{"formula": "O6SeY2", "sg": "I-42m, #121", "case": "(110)-plane biaxial strain: -3%, cell clamped out of plane", "xc": "LDA", "computed VBM–CBM gap [eV]": 3.72}
{"formula": "C2N4O4Te3", "sg": "C2/c", "case": "+2.4% uniaxial strain along [010]", "xc": "HSE06+D3", "computed VBM–CBM gap [eV]": 1.45}
{"formula": "Na4C4P3N", "sg": "Fmm2", "case": "Fmm2 order", "xc": "CAM-B3LYP", "computed VBM–CBM gap [eV]": 6.86}
{"formula": "AsB4Mo10P", "sg": "I422, #97", "case": "+1% [100] uniaxial strain", "xc": "HSE06", "computed VBM–CBM gap [eV]": 0.00}